{"formula": "Ba₂SrPbSe₄ (barium strontium lead selenide)", "sg": "P2/m, monoclinic", "xc": "r2SCAN+rVV10", "band centre from the valence band top (filled shells, Se 4p) [eV]": -1.24}
{"formula": "silver tetrachlorogallate", "sg": "I4̄, tetragonal", "xc": "r2SCAN+rVV10", "band centre from the valence band top (filled shells, Cl 3p) [eV]": -2.26}